compound, space group, case, functional, remark, result
TaWC(112̄0) surface, "P3m1, trigonal", 9.2 Å slab, PBE, -, mean density of states in a window of roughly ±0.2 eV centred on EF 0.661 states/eV per atom
InGaAl₂O₆, "R3, rhombohedral", "neutral Ga-site vacancy (V_Ga), supercell size: 40 atoms, reference: pure elements", PW91, doubtful: it includes the strain energy of another functional's geometry, energy of formation 8.46 eV